Calculated properties

According to DFT-r2SCAN, missing O atom with 2 F atoms added, near the boundary of amorphous HfO2 on amorphous InGa3Zn2O8 (within non-crystalline HfO2, 1.0 Å from interface no. 1) (remark: one site in one model; one charge is only metastable; the glass itself may hold the carrier; the same calculation in HSE06 missed its lab check) has a transition level above valence band of amorphous InGa3Zn2O8 (+2/0) of 0.12 eV and a transition level above valence band of amorphous InGa3Zn2O8 (+1/0) of -0.36 eV. According to rev-vdW-DF2, MoOCl4(ads) → MoCl4(ads) + O(ads) on Mo(110) at an O precoverage of 10.7 nm⁻² (simulation cell of 1.12 nm² in the surface plane) (remark: the layer has a lower arrangement that the search missed; the barrier may be far too high, as the path may not begin at the reactant's lowest pose; the layer rearranges into a higher form than its reference, and a lower one may exist) has a Mo-O distance in the transition state (breaking bond) of 2.43 Å, a magnitude of the transition state's imaginary frequency (rigid slab) of 31 cm-1, a net Bader charge on the adsorbate in the transition state of -1.42 e and a zero-point correction to the forward barrier of -0.01 eV. At the DFT (LDA) level, Mg-doped polar orthorhombic Hf0.5Zr0.5O2 (Pca2₁) with Mg on 3.12% of cation sites and charge-compensating vacancies on 1.56% of O sites ((111) thin film under +2% biaxial strain, one quasirandom Zr16Hf15MgO63 supercell) (remark: not checked against measurements) shows a mean static permittivity (at fixed strain) of 25.7, a static permittivity normal to the film (at fixed strain) of 25.6, a mean optical permittivity of 5.25, a static permittivity along the long axis a (at fixed strain) of 21.5, a static permittivity along b (at fixed strain) of 27.9 and a static permittivity along the polar axis c (at fixed strain) of 27.7. At the rev-vdW-DF2 level, SiHCl2 on Si-terminated tetragonal MoSi2(112) with 9.7 preadsorbed N atoms per nm² (simulation cell of 1.24 nm² in the surface plane) (remark: this method missed its lab check on clean surfaces; the surface itself rearranges; the layer has a lower arrangement that the search missed; may include a further rebuilding of the surface) shows a formation energy (against HCl(g), SiH4(g) and H2(g)) of -2.69 eV.